- amorphous In-Ga-Zn oxide (In:Ga:Zn = 1:1:2), H atom (neighbours Ga at 1.60 Å (which has 3 O), In at 2.10 Å (4 O); nearest O at 2.83 and 2.84 Å) at an O vacancy holding one H (charge +1; as H on metal; the missing O was bonded to 1 In, 1 Ga and 1 Zn; nearest metals Ga at 1.6 Å, In at 2.1 Å, Zn at 2.4 Å, Zn at 3.2 Å and Zn at 3.3 Å): HSE06 on r2SCAN geometries (remark: such values missed their lab check, which had only other elements; a learned potential made the glass) quadrupole coupling C_Q of ²H 0.079 MHz, field-gradient asymmetry η 0.16
- amorphous InGaZnO4 with a low mass density of 5.53 g cm⁻³, H atom (neighbours Zn at 1.66 Å (which has 3 O), Ga at 1.71 Å (4 O); nearest O at 2.45 and 2.51 Å) at an O vacancy holding one H (charge -1; as H on metal; the missing O was bonded to 1 In, 1 Ga and 2 Zn; nearest metals Zn at 1.9 Å, Ga at 1.9 Å, In at 2.3 Å, Zn at 2.4 Å and Ga at 3.5 Å): DFT (r2SCAN) (remark: such values missed their lab check, which had only other elements; a learned potential made the glass; it may ionize in a larger cell; metals trap two of the electrons, and in HSE06 such forms are almost never as stable as charge +1) quadrupole coupling C_Q of ²H 0.090 MHz, field-gradient asymmetry η 0.09
- a-InZnO (In:Zn = 1:3), H atom (neighbours Zn at 1.66 Å (which has 3 O), In at 1.94 Å (4 O); nearest O at 2.48 and 2.60 Å) at an O vacancy holding one H (charge -1; as H on metal; the missing O was bonded to 1 In and 3 Zn; nearest metals Zn at 1.9 Å, Zn at 2.0 Å, Zn at 2.1 Å, In at 2.1 Å and Zn at 3.0 Å): LAK on r2SCAN geometries (remark: such values missed their lab check, which had only other elements; a learned potential made the glass; it may ionize in a larger cell; metals trap two of the electrons, and in HSE06 such forms are almost never as stable as charge +1) quadrupole coupling C_Q of ²H 0.060 MHz, field-gradient asymmetry η 0.27
- amorphous In-Ga-Zn oxide (In:Ga:Zn = 4:2:3), H atom (neighbours Zn at 1.74 Å (which has 3 O), Zn at 1.78 Å (3 O), In at 2.27 Å (4 O); nearest O at 2.60 and 2.77 Å) at an O vacancy holding one H (charge -1; as H on metal; the missing O was bonded to 2 In and 2 Zn; nearest metals Zn at 1.8 Å, Zn at 1.9 Å, In at 2.1 Å, In at 2.5 Å and Zn at 3.6 Å): LAK on r2SCAN geometries (remark: such values missed their lab check, which had only other elements; a learned potential made the glass; it may ionize in a larger cell; metals trap two of the electrons, and in HSE06 such forms are almost never as stable as charge +1) quadrupole coupling C_Q of ²H -0.037 MHz, field-gradient asymmetry η 0.86
- amorphous 1:1:4 indium-gallium-zinc oxide, H atom (of a hydroxyl; nearest O at 0.982 and 1.95 Å; its O has Zn at 2.02 Å (which has 4 O), Zn at 2.09 Å (4 O), In at 2.27 Å (5 O)) at an O vacancy holding two H (charge +2; as one H on metal and a hydroxyl; the missing O was bonded to 1 In and 3 Zn; nearest metals Zn at 1.9 Å, Zn at 2.0 Å, Zn at 2.4 Å, In at 2.6 Å and Ga at 3.1 Å): HSE06 on r2SCAN geometries (remark: such values missed their lab check, which had only other elements; a learned potential made the glass) quadrupole coupling C_Q of ²H 0.246 MHz, field-gradient asymmetry η 0.02
- a-GaZnO (Ga:Zn = 1:5), H atom (neighbours Zn at 1.56 Å (which has 3 O); nearest O at 2.75 and 2.85 Å) at interstitial H (charge -1; as H on metal; nearest metals Zn at 1.6 Å, Zn at 2.7 Å, Zn at 2.8 Å, Zn at 3.0 Å and Zn at 3.2 Å): HSE06 on r2SCAN geometries (remark: such values missed their lab check, which had only other elements; a learned potential made the glass; usually not the lowest form at this charge; includes a lasting rearrangement of the glass) quadrupole coupling C_Q of ²H 0.067 MHz, field-gradient asymmetry η 0.03
- amorphous In-Ga-Zn oxide (In:Ga:Zn = 2:1:1), H atom (of a hydroxyl; nearest O at 1.006 and 1.60 Å; its O has Zn at 1.97 Å (which has 4 O), Zn at 2.02 Å (4 O), In at 2.24 Å (6 O)) at interstitial H (charge +1; as a hydroxyl; nearest metals Zn at 2.2 Å, Ga at 2.4 Å, Zn at 2.4 Å, In at 2.6 Å and In at 2.8 Å): HSE06 on r2SCAN geometries (remark: such values missed their lab check, which had only other elements; a learned potential made the glass) quadrupole coupling C_Q of ²H 0.173 MHz, field-gradient asymmetry η 0.07
- amorphous 3:1:1 indium-gallium-zinc oxide, H atom (of a hydroxyl; nearest O at 0.980 and 1.94 Å; its O has In at 2.16 Å (which has 5 O), In at 2.27 Å (6 O)) at interstitial H (charge -1; as a hydroxyl; nearest metals In at 2.7 Å, In at 2.7 Å, In at 2.9 Å, In at 3.0 Å and Ga at 3.0 Å): LAK on r2SCAN geometries (remark: such values missed their lab check, which had only other elements; a learned potential made the glass; metals trap two of the electrons, and in HSE06 such forms are almost never as stable as charge +1) quadrupole coupling C_Q of ²H 0.250 MHz, field-gradient asymmetry η 0.01